- Ta3MoC4 (space group P3m1): DFT (r2SCAN) calculated band gap 0.00 eV
- KBa$_2$Au$_3$ (space group P$\bar{3}$m1, no. 164): r2SCAN, from the optical spectrum plasma energy of the free electrons 4.02 eV
- BaPd$_2$Cd$_2$ (space group P4/mmm, no. 123): DFT (r2SCAN) formation energy -0.51 eV per atom
- 3R-Ta$_2$CS$_2$ (space group R$\bar{3}$m, no. 166): r2SCAN+rVV10 density 9.12 g/cm³, energy above competing phases -41 meV/atom, cohesive energy 7.15 eV/atom, states at Fermi level 0.28 per eV per atom